- CoSi2(111) without adsorbates, its outer trilayer consisting of one Co plane between two Si planes, surface Si atom (bonded to 3 Co and 3 Si; level with the surface's top heavy atom; one of 9 alike): r²SCAN ΔSCF on r²SCAN+rVV10 geometries (remark: its lab check passed, but had no case like this) binding energy of the Si 2p3/2 photoemission line (zero at the Fermi level, calibrated using one measured line) 98.54 eV, Si 2p3/2 binding energy shift relative to the substrate peak -0.85 eV, initial-state Si 2p3/2 chemical shift referenced to the substrate signal -0.51 eV, Si 2p3/2 core-level shift from the substrate line (final-state part only) -0.34 eV
- Si(100)-(2×1), with one H on each dimer atom, surface Si atom (bonded to H and 3 Si, and to B of the adsorbate; 0.1 Å below the adsorbate-free surface's top heavy atom) beside intact adsorbed BH3, coverage 0.85 per nm²: PBEsol ΔSCF on r²SCAN+rVV10 geometries (remark: its lab check passed, but had no case like this) E_B(Si 2p3/2) (adsorbate-free surface E_vac = 0, calibrated to one experimental line) 104.87 eV, Si 2p3/2 binding energy shift relative to the substrate peak 0.88 eV
- dried amorphous SiO2, with strained, exposed Si and 1.4 free OH per nm², Si atom (bonded to 3 O and C, and to O of the surface) of intact adsorbed Si(nPr)(OMe)3, coverage 0.69 per nm²: r²SCAN ΔSCF on r²SCAN+rVV10 geometries (remark: its lab check passed, but had no case like this; one small patch, and a learned potential made the glass; the surface is metastable, as it has a lower form) E_B(Si 2p3/2) (adsorbate-free surface E_vac = 0, calibrated to one experimental line) 108.65 eV, Si 2p3/2 binding energy shift relative to the substrate peak -0.16 eV, initial-state Si 2p3/2 chemical shift referenced to the substrate signal 0.14 eV, Si 2p3/2 core-level shift from the substrate line (final-state part only) -0.30 eV
- bare Si0.5Ge0.5(100) slab with surface dimers buckled in a p(2 × 2) pattern, surface Si atom (bonded to Si and 2 Ge, and to I of the adsorbate; 0.6 Å below the adsorbate-free surface's top heavy atom) beside reacted SiH2I2 (split into H2ISi (on Ge and Si) and I (on Si)), coverage 0.82 per nm²: PBEsol ΔSCF on r²SCAN+rVV10 geometries (remark: its lab check passed, but had no case like this; one random arrangement of the alloy; other products may be lower) E_B(Si 2p3/2) (adsorbate-free surface E_vac = 0, calibrated to one experimental line) 104.80 eV, Si 2p3/2 binding energy shift relative to the substrate peak 0.50 eV
- clean NiSi(010) surface (indexed in Pnma with b as the shortest axis), surface Si atom (bonded to 4 Ni and Si, and to C of the adsorbate; 0.1 Å above the adsorbate-free surface's top heavy atom) beside reacted CF2 (split into CF (on Ni and Si) and F (on Si)), coverage 0.89 per nm²: PBEsol ΔSCF on r²SCAN+rVV10 geometries (remark: its lab check passed, but had no case like this; the thin slab distorts; the surface is metastable, as it has a lower form; other products may be lower) binding energy of the Si 2p3/2 photoemission line (zero at the Fermi level, calibrated using one measured line) 99.41 eV, Si 2p3/2 binding energy shift relative to the substrate peak -0.35 eV
- bare C54-TiSi2(001), surface Si atom (bonded to 3 Si and 4 Ti, and to C of the adsorbate; 0.1 Å above the adsorbate-free surface's top heavy atom; one of 2 alike) beside intact adsorbed thiophene, coverage 0.64 per nm²: r²SCAN ΔSCF on r²SCAN+rVV10 geometries (remark: its lab check passed, but had no case like this; the thin slab distorts; the surface is metastable, as it has a lower form) binding energy of the Si 2p3/2 photoemission line (zero at the Fermi level, calibrated using one measured line) 99.27 eV, Si 2p3/2 binding energy shift relative to the substrate peak 0.30 eV, initial-state Si 2p3/2 chemical shift referenced to the substrate signal 0.25 eV, Si 2p3/2 core-level shift from the substrate line (final-state part only) 0.05 eV
- hydrogen-terminated 4H-SiC(0001) with a single Si–H bond on every outermost Si atom, surface Si atom (bonded to H and 3 C; level with the surface's top heavy atom; one of 12 alike): r²SCAN ΔSCF on r²SCAN+rVV10 geometries Si 2p3/2 CEBE (vs. vacuum, calibrated to one measured line) 105.52 eV, Si 2p3/2 binding energy shift relative to the substrate peak -0.11 eV, initial-state Si 2p3/2 chemical shift referenced to the substrate signal -0.35 eV, Si 2p3/2 core-level shift from the substrate line (final-state part only) 0.24 eV
- bare monoclinic ZrO2(-111), Si atom (in SiH3; bonded to 3 H, and to O of the surface) of reacted SiH4 (split into SiH3 (on O) and H (on Zr)), coverage 0.75 per nm²: PBEsol ΔSCF on r²SCAN+rVV10 geometries (remark: its lab check passed, but had no case like this; other products may be lower) E_B(Si 2p3/2) (adsorbate-free surface E_vac = 0, calibrated to one experimental line) 105.64 eV
- bare Mo(110), Si atom (bonded to 4 O, and to Mo of the surface) of intact adsorbed Si(OEt)4, coverage 0.89 per nm²: PBEsol ΔSCF on r²SCAN+rVV10 geometries (remark: its lab check passed, but had no case like this; partly dissociated, with a bond stretched by over 18%) binding energy of the Si 2p3/2 photoemission line (zero at the Fermi level, calibrated using one measured line) 101.49 eV
- clean β-Si3N4(10-10) surface, surface Si atom (bonded to 3 N, and to Cl of the adsorbate; 0.4 Å above the adsorbate-free surface's top heavy atom; Si-N 1.71 to 1.72 Å, Si-adsorbate Cl 2.06 Å; one of 2 alike) beside reacted HfCl4 (split into Cl2Hf (on N and Si) and 2 × Cl (on Si)), coverage 0.76 per nm²: PBEsol ΔSCF on r²SCAN+rVV10 geometries (remark: its lab check passed, but had no case like this; other products may be lower) E_B(Si 2p3/2) (adsorbate-free surface E_vac = 0, calibrated to one experimental line) 107.94 eV, Si 2p3/2 binding energy shift relative to the substrate peak 0.67 eV
- amorphous Al2O3 with 7.2 OH per nm², Si atom (bonded to 3 H and Cl, and to O of the surface) of intact adsorbed SiH3Cl, coverage 0.90 per nm²: r²SCAN ΔSCF on r²SCAN+rVV10 geometries (remark: its lab check passed, but had no case like this; one small patch, and a learned potential made the glass; the surface is metastable, as it has a lower form; a bond of the surface opens) E_B(Si 2p3/2) (adsorbate-free surface E_vac = 0, calibrated to one experimental line) 106.52 eV
- gaseous trimethylsilane (SiHMe3), Si atom (bonded to H and 3 C), isolated molecule: HSE06 ΔSCF on r²SCAN+rVV10 geometries Si 2p3/2 CEBE (vs. vacuum, calibrated to one measured line) 105.98 eV, Si 2p3/2 core-level shift with respect to Si bound to 4 H atoms in gaseous SiH4 -1.12 eV
- bare (111)-oriented copper surface, Si atom (bonded to O and 3 C) of intact adsorbed SiMe3(OMe), coverage 1.14 per nm²: RPBE ΔSCF on r²SCAN+rVV10 geometries (remark: its lab check passed, but had no case like this; the hole is probably overscreened in this small cell) binding energy of the Si 2p3/2 photoemission line (zero at the Fermi level, calibrated using one measured line) 101.22 eV
- 0.25 ML O(hcp)/Ru(0001)-(2×2), Si atom (in H4NSi3; bonded to 2 H and N, and to Ru of the surface) of reacted trisilylamine (split into H4NSi3 (on O and Ru) and 5 × H (on Ru)), coverage 0.99 per nm²: PBEsol ΔSCF on r²SCAN+rVV10 geometries (remark: its lab check passed, but had no case like this; other products may be lower) binding energy of the Si 2p3/2 photoemission line (zero at the Fermi level, calibrated using one measured line) 99.70 eV
- NiAl(110) (clean surface), Si atom (bonded to 2 Cl, and to 2 Ni of the surface) of intact adsorbed SiH2Cl2, coverage 1.08 per nm²: RPBE ΔSCF on r²SCAN+rVV10 geometries (remark: its lab check passed, but had no case like this; partly dissociated, with a bond stretched by over 18%) binding energy of the Si 2p3/2 photoemission line (zero at the Fermi level, calibrated using one measured line) 101.40 eV
- amorphous Si2N2O with 1.7 NH2, 3.4 OH and 3.4 NH per nm², surface Si atom (bonded to 4 N; 3.4 Å below the surface's top heavy atom): r²SCAN ΔSCF on r²SCAN+rVV10 geometries (remark: its lab check passed, but had no case like this; one small patch, and a learned potential made the glass; the surface is metastable, as it has a lower form) Si 2p3/2 CEBE (vs. vacuum, calibrated to one measured line) 106.84 eV, Si 2p3/2 binding energy shift relative to the substrate peak 0.18 eV, initial-state Si 2p3/2 chemical shift referenced to the substrate signal 0.39 eV, Si 2p3/2 core-level shift from the substrate line (final-state part only) -0.21 eV
- bare (0001)-oriented cobalt surface, Si atom (bonded to 2 N and 2 C) of intact adsorbed SiMe2(NMe2)2, coverage 1.19 per nm²: PBEsol ΔSCF on r²SCAN+rVV10 geometries (remark: its lab check passed, but had no case like this; the hole is probably overscreened in this small cell) binding energy of the Si 2p3/2 photoemission line (zero at the Fermi level, calibrated using one measured line) 101.69 eV
- bare (111)-oriented iridium surface, Si atom (bonded to 4 O) of intact adsorbed Si(OEt)4, coverage 0.98 per nm²: PBEsol ΔSCF on r²SCAN+rVV10 geometries (remark: its lab check passed, but had no case like this) binding energy of the Si 2p3/2 photoemission line (zero at the Fermi level, calibrated using one measured line) 102.29 eV
- GaAs(110) (clean surface), Si atom (in Cl3Si; bonded to 3 Cl, and to As of the surface) of reacted SiCl4 (split into Cl3Si (on As) and Cl (on Ga)), coverage 0.74 per nm²: PBEsol ΔSCF on r²SCAN+rVV10 geometries (remark: its lab check passed, but had no case like this; other products may be lower) E_B(Si 2p3/2) (adsorbate-free surface E_vac = 0, calibrated to one experimental line) 107.57 eV